{"compound": "bare MgO(100)", "system": "surface Mg atom (bonded to 5 O, and to N of the adsorbate; 0.1 Å above the adsorbate-free surface's top heavy atom; one of 2 alike) beside intact adsorbed SiH2(NHtBu)2, coverage 0.71 per nm²", "method": "r²SCAN ΔSCF on r²SCAN+rVV10 geometries", "remark": "its lab check passed, but had no case like this", "core-level Mg 2p3/2 binding-energy shift (relative to the substrate's own line) [eV]": 0.59, "initial-state part of the Mg 2p3/2 shift (relative to the substrate's own line) [eV]": 0.50, "final-state (screening) part of the Mg 2p3/2 shift (relative to the substrate's own line) [eV]": 0.09}
{"compound": "Ar at the Σ11 symmetric tilt grain boundary of bcc Mo with boundary plane (332) and tilt axis [11̄0]", "system": "solute concentration at the boundary of 1 atom/0.93 nm²", "method": "r2SCAN", "remark": "this method missed its lab check", "segregation energy from a substitutional site in bulk Mo (negative if bound) (most stable site) [eV]": -1.92}